optB88-vdW//rev-vdW-DF2 predicts that the conversion of adsorbed CHCHCCHCHC and adsorbed oxygen into adsorbed CCHCHCCHC and adsorbed OH on Ru(101̄1) (remark: the same calculation in rev-vdW-DF2 missed its lab check) has a barrier height from the separately adsorbed reactants of 1.50 eV.
RPBE//rev-vdW-DF2 predicts that the reaction of adsorbed H₂ with adsorbed F to form adsorbed HF and adsorbed H on molybdenum (321) has a barrier height from the separately adsorbed reactants of 1.31 eV.
optB88-vdW//rev-vdW-DF2 gives the conversion of adsorbed CH₂CNCH and adsorbed oxygen into adsorbed CHCNCH and adsorbed OH on Ir(111) (remark: the same calculation in rev-vdW-DF2 missed its lab check) a barrier height from the separately adsorbed reactants of 1.19 eV.
RPBE//rev-vdW-DF2 predicts that the reaction Rh(CH2CHCHCH2)(Cp)* + O* → Rh(cyclo[CCHCHCHCH])(CH2CHCHCH2)* + OH* on Rh(111) has a barrier height from the separately adsorbed reactants of 1.40 eV.